DFT results

compound; symmetry; case; theory; result
YAlCO; R-3m; -; HSE06; calculated band gap 1.34 eV
Ge2Sn4Se5Te; P3m1, no. 156; -1.5% (11-20) biaxial strain; SevenNet-l3i5 (machine-learned potential); "energy relative to the unstrained cell 2.448 meV/atom; mean in-plane stress, positive in tension -0.973 GPa"
Cu2LiAgBr4; I222, no. 23; same cell size and shape as KLiCu2Br4; HSEsol; calculated smallest direct gap 3.212 eV
Zn3TeS2; I212121, no. 24; +3% (001) biaxial strain, out-of-plane dimension fixed; r2SCAN; static permittivity 18.5
BaSrPb2O6; Imm2; -; LDA; volume 14.8 Å³ per atom
Bi2O2Te; I4/mmm; -1.6% biaxial strain in the (110) plane; PBEsol+D3; density of states within about 0.2 eV of the Fermi level 0.059 states/eV per atom
MoWTaTi; Pm, no. 6; -; PET-OMat-S (machine-learned potential); "shear modulus (Hill average) 54.40 GPa; Young's modulus (Hill average) 149.7 GPa; Poisson's ratio (Hill average) 0.376; longitudinal speed of sound in a polycrystal 4.633 km/s; transverse speed of sound in a polycrystal 2.067 km/s; elastic Debye temperature 272.3 K"
InCsTe; P3m1, no. 156; -; PBEsol; elastic Debye temperature 111.8 K